## α-cristobalite SiO2(101) slab with 4.9 single Si–OH groups per square nanometer of surface, reaction O-H* + In(acac)3 → O-In(acac)2* + Hacac (first ligand exchange), simulation cell of area 1.63 nm²
RPBE//r2SCAN+rVV10 results
remark: r2SCAN+rVV10 missed its lab check on barriers; a higher saddle may lie on the way
ΔE‡ relative to the adsorbed reactants: 1.34 eV
E(TS) − E(separated reactants): 1.35 eV
reverse barrier from the adsorbed products: 0.45 eV
overall kinetic barrier (largest E_later − E_earlier over all pairs of states, counting desorption): 1.35 eV

## Ge(110):H (1 H per top Ge), etch step (*Ge)(*GeH)GeCl2 + HCl(g) → (*Ge)GeCl3 + *GeH2 (HCl breaking the Ge-Ge chain bond; once the site has reacted with 1 HCl), in-plane cell area of 1.36 nm²
rev-vdW-DF2//r2SCAN+rVV10 results
remark: r2SCAN+rVV10 missed its lab check on barriers; a higher saddle may lie on the way; other bonds change too; the saddle covers only a later part of the step
reaction barrier measured from the adsorbed initial state: 1.09 eV
ΔE‡ measured from the separated reactants: 0.79 eV

## bare Si(001)-(2×1) surface, biaxial strain +1.5%, reaction SiH3CH3(g) → SiH2CH3* + H* (dissociative adsorption) at the two atoms of one dimer (bare Si and bare Si), surface supercell of 2.44 nm²
rev-vdW-DF2//r2SCAN+rVV10 results
remark: r2SCAN+rVV10 missed its lab check on barriers
activation energy with respect to the adsorbed reactant: 0.36 eV
overall energy barrier (largest rise from any state to a later one): 0.36 eV